DFT results

PET-OMat-S (machine-learned potential) gives MgMn5Se6 [P-62m] a B0 of 51 GPa.